Calculated properties

The ligand transfer F* + GaCl3 → Cl* + GaFCl2, which hands Cl to a top In atom (originally bonded to 6 F) on (01-12) surface of InF3 (1.17 nm² surface cell) was studied in RPBE//r2SCAN+rVV10 (remark: not checked against measurements), where its adsorption energy before reaction (negative if bound) equals -0.57 eV, its overall reaction energy, separated reactants to separated products equals 0.12 eV, its reaction energy from the separated reactants to the adsorbed products, before desorption equals 0.40 eV and its E_des of the gaseous product equals -0.29 eV.
The etch step *InBr + Br2(g) → *InBr-Br + Br (on 1 As), where Br is shared with In (Br2 splitting its Br-Br bond; once the site has reacted with 1 Br2) on bare InAs(110) (1.57 nm² cell) was studied in HSE06-D3(BJ)//r2SCAN+rVV10 (remark: not checked against measurements), where its adsorption energy before reaction (negative if bound) equals -1.03 eV.